Calculated properties

At the r2SCAN level, ordered PbMg$_{0.5}$Zn$_{0.5}$Se$_{2}$ [Pmmm] (at the lattice parameters of Pb$_{2}$CdZnSe$_{4}$) shows a density of states within about 0.2 eV of the Fermi level of 0.130 states/eV per atom.

According to PBEsol, CoTi$_{6}$S$_{2}$ [P$\bar{6}$2m] (+3.6% [0001]/[1$\bar{1}$00] shear strain) has a density of states within about 0.2 eV of the Fermi level of 0.679 states/eV per atom, an energy relative to the unstrained cell of 5.633 meV/atom and a shear stress of 3.574 GPa.

At the BEEF-vdW level, Ru2RhAl3 [P4/mmm] shows a density of states within about 0.2 eV of the Fermi level of 0.630 states/eV per atom.

According to r2SCAN, In$_{2}$ZnAg [R$\bar{3}$m] (+2.4% biaxial strain in (0001), no Poisson relaxation) has a density of states within about 0.2 eV of the Fermi level of 0.327 states/eV per atom, an energy relative to the unstrained cell of 8.084 meV/atom and a mean in-plane stress, positive in tension of 2.400 GPa.

At the HSE06 level, Cu$_{2}$AgI$_{4}$ [P$\bar{4}$2m] (+1% (110) biaxial strain) shows a density of states within about 0.2 eV of the Fermi level of 0.590 states/eV per atom.

According to r2SCAN+D3(BJ), In$_{2}$ScS$_{4}$ [R$\bar{3}$m] (at the lattice parameters of ScIn$_{2}$Se$_{4}$) has a density of states within about 0.2 eV of the Fermi level of 0.503 states/eV per atom.

At the PBEsol level, Cd$_{4}$BaGeSi$_{2}$ [P4/mmm] shows a density of states within about 0.2 eV of the Fermi level of 0.258 states/eV per atom, a shear modulus (Hill average) of 27.22 GPa, a Young's modulus (Hill average) of 70.77 GPa, an elastic constant C11 of 88.39 GPa, an elastic constant C12 of 38.78 GPa and an elastic constant C13 of 47.35 GPa.

According to HISS, Y4PdAu2Zn [R-3m] has a density of states within about 0.2 eV of the Fermi level of 0.416 states/eV per atom.

At the HSE12s level, FeB [P-6m2] (+1.5% uniaxial strain along [1-100]) (remark: doubtful: the run may have ended in a false, metastable or unconverged electronic or spin state) shows a density of states within about 0.2 eV of the Fermi level of 0.288 states/eV per atom, a mean Fermi velocity of 5.401 10⁵ m/s, an energy relative to the unstrained cell of 2.521 meV/atom and a uniaxial stress, positive in tension of 6.896 GPa.

According to PBEsol, Zr2Co3Ni [R-3m] has a density of states within about 0.2 eV of the Fermi level of 1.242 states/eV per atom.

According to PBEsol, Pd$_{6}$ZrLa [P4/mmm] (under uniaxial strain of +1.5% in the [100] direction) has a density of states within about 0.2 eV of the Fermi level of 0.184 states/eV per atom, an energy relative to the unstrained cell of 2.007 meV/atom and a uniaxial stress, positive in tension of 2.553 GPa.

At the r2SCAN-L level, dicobalt carbide [Pnnm] (under uniaxial strain of -1.5% in the [100] direction) (remark: doubtful: the average over energy may be far from the value at the Fermi level itself, and can even change the other way) shows a density of states within about 0.2 eV of the Fermi level of 0.909 states/eV per atom.

According to r2SCAN, Ga$_{3}$PtCo$_{2}$ [P4/mmm] (at the lattice parameters of Ru$_{2}$PtGa$_{3}$) has a density of states within about 0.2 eV of the Fermi level of 0.398 states/eV per atom, a spin polarisation near the Fermi level of -2.38 % and a largest spin moment on one atom of 1.043 μB.

According to rev-vdW-DF2, B20 PtAl [P213] has a density of states within about 0.2 eV of the Fermi level of 0.210 states/eV per atom.

According to TM, Fe5WSi4 [P4/mmm] has a density of states within about 0.2 eV of the Fermi level of 0.280 states/eV per atom.

According to r2SCAN+rVV10, PtNb$_{3}$Ta$_{2}$ [Cmmm] has a density of states within about 0.2 eV of the Fermi level of 0.792 states/eV per atom.

According to r2SCAN, BaCa2Ag2Ga2 [R-3m] has a density of states within about 0.2 eV of the Fermi level of 0.751 states/eV per atom.

According to vdW-DF2, Nb7Ru [Im-3m] has a density of states within about 0.2 eV of the Fermi level of 1.055 states/eV per atom.

According to WC, tungsten tetraboride [Immm] (+1.12% [100]/[010] shear strain) has a density of states within about 0.2 eV of the Fermi level of 0.084 states/eV per atom.

According to HISS, In$_{2}$Pd$_{2}$AgNi [P3m1] (-2% (11$\bar{2}$0) biaxial strain) has a density of states within about 0.2 eV of the Fermi level of 0.298 states/eV per atom, an energy relative to the unstrained cell of 8.428 meV/atom and a mean in-plane stress, positive in tension of -4.887 GPa.

At the PBEsol+SOC level, InCuPd$_{2}$ [P4/mmm] shows a density of states within about 0.2 eV of the Fermi level of 0.216 states/eV per atom.

According to HSEsol+SOC, BiNiNb$_{2}$ [P2$_{1}$/m] (-0.5% (010) biaxial strain) has a density of states within about 0.2 eV of the Fermi level of 0.499 states/eV per atom, an energy relative to the unstrained cell of 0.327 meV/atom and a mean in-plane stress, positive in tension of -0.668 GPa.

At the LDA level, PtCo$_{2}$ [Cmcm] (under uniaxial strain of -1.2% in the [100] direction) shows a density of states within about 0.2 eV of the Fermi level of 0.788 states/eV per atom, a spin polarisation near the Fermi level of -55.17 %, a largest spin moment on one atom of 1.717 μB, a magnetocrystalline anisotropy (positive for an easy axis) of 0.440 meV/atom, a magnetocrystalline anisotropy per volume (positive for an easy axis) of 6.007 MJ/m³ and an orbital moment of the most magnetic element of 0.045 μB.

According to MS0, Al$_{3}$NiCoIrZr$_{3}$ [P$\bar{6}$] (+3.6% biaxial strain in (0001), no Poisson relaxation) has a density of states within about 0.2 eV of the Fermi level of 0.527 states/eV per atom.